| Formula | Space group | System | Functional | N(E) within ~0.4 eV of EF [states/eV per atom] |
|---|---|---|---|---|
| NiFeB2 | P21/m | V_Fe^× defect, 32 atoms per supercell | DFT-PBE | 0.460 |